HSE06 on r2SCAN geometries run on a-InGaZnO4, Zn atom (with a share of the trapped electrons; neighbours O at 1.94 and 2.13 Å; H at 1.86 Å; nearest metal Ga at 2.46 Å; 1.75 Å from the defect) at an O vacancy holding one H (charge -1; as H on metal; the missing O was bonded to 1 In, 2 Ga and 1 Zn; nearest metals Zn at 1.8 Å, Ga at 2.2 Å, Ga at 2.4 Å, In at 2.5 Å and Ga at 2.9 Å) (remark: such values missed their lab check; a learned potential made the glass; it may ionize in a larger cell; metals trap two of the electrons, and in HSE06 such forms are almost never as stable as charge +1; includes a lasting rearrangement of the glass; the sign means little, as η is near 1) finished: quadrupole coupling C_Q of ⁶⁷Zn = -20.9 MHz, field-gradient asymmetry η = 0.98
ωB97M-V//ωB97X-D3(BJ) run on gas-phase bond cleavage in OsBr4⁻ yielding OsBr3 + Br⁻ (remark: not checked against measurements) finished: dissociation energy at 0 K = 2.94 eV
TASK on r2SCAN geometries run on InGaZnO4:Si (R3m, 25% substitution on the In site, [Si] = 3.1×10²¹ cm⁻³), crystalline, separate Ga and Zn layers, periodic dopants (q = 0), undoped r2SCAN cell, w/o SOC (remark: the same calculation in HSE06 missed its lab check) finished: optical effective mass along c (undoped host with as many electrons in rigid bands) = 1.07 m_e, optical effective mass perpendicular to c (undoped host with as many electrons in rigid bands) = 0.549 m_e
DD-r2SCAN run on monoclinic HfO2, Pd replacing Hf, spin magnetic moments of 0 and 1 μB in charge states 0 and -1, respectively (remark: such barriers missed their lab check, and real ones can be far lower) finished: Marcus capture barrier (electron capture at charge 0) = 1.45 eV
r2SCAN on r2SCAN+rVV10 geometries run on clean Ir(111) surface, surface Ir atom (bonded to H and 9 Ir; level with the adsorbate-free surface's top heavy atom; one of 2 alike) beside reacted Si2H6 (split into H2Si2 (on Ir) and 4 × H (on Ir)), adsorption density 0.98 nm⁻² (remark: other products may be lower) finished: Bader charge of Ir (ground state) = -0.02 e, Bader charge of Ir (with the core hole, counting its charge) = -0.17 e
transition-state theory on ωB97M-V//r2SCAN+rVV10 run on a-Si3N4 with 4.3 NH2/nm² and 4.3 NH/nm², reaction [C5H7O2]* + Hf(NO3)4 → NO3* + [C5H7O2]Hf(NO3)3 at a full inhibitor layer of acetylacetone (enol) (bound by Hacac + NH2* → C5H7O2* + NH3; 3.4 per nm²), less one molecule per cell,, in-plane cell area 1.16 nm², pressure of the gas 10 Pa (remark: not checked against measurements; from a constrained structure, not a true saddle; its edge-sharing tetrahedra may be unusually reactive; one patch of a glass that a learned potential made; the separated products may be too high; the slab has a lower form; with estimated vibrations) finished: log10 of the net rate per site in s⁻¹, ignoring competing reactions (150 °C) = -18.7, log10 of the net rate per site in s⁻¹, ignoring competing reactions (250 °C) = -13.8, log10 of the net rate per site in s⁻¹, ignoring competing reactions (350 °C) = -12.1
r2SCAN+rVV10 run on amorphous SiO2 surface at a coverage of 4.1 Si-CH3 groups per nm², C atom (in CHF2; bonded to H and 2 F, and to C of the surface) of reacted CF2 (turned into CHF2 (with H from the slab, on C)), adsorption density 0.69 nm⁻² (remark: one small patch, and a learned potential made the glass; other products may be lower) finished: bond length C-H = 1.09 Å, shortest bond length C-F = 1.37 Å, longest bond length C-F = 1.38 Å, bond length C-C (to the surface) = 1.50 Å, height above the adsorbate-free surface's top heavy atom = 0.0 Å
DD-r2SCAN + one-dimensional multiphonon theory with HSE06 coupling run on cubic In2O3, Al replacing In, at the In site with 6 O neighbors (average distance 2.18 Å), spin moment 1 μB in the +1 charge state and 0 μB in the 0 charge state, with the +1 charge state in a metastable structure (remark: other routes probably dominate; such values missed their lab check badly, and real capture can be far faster) finished: direct multiphonon capture cross-section at 300 K (electron capture at charge +1) = 3e-19 cm²